First-principles data

## gaseous CrO2F2
PBE0-D3(BJ) results
Cr-O distance (centre to ligand): 1.535 Å
Cr-F distance (centre to ligand): 1.698 Å
intrinsic atomic orbital charge on the central Cr: 1.63 e
Bader charge on the central Cr: 2.29 e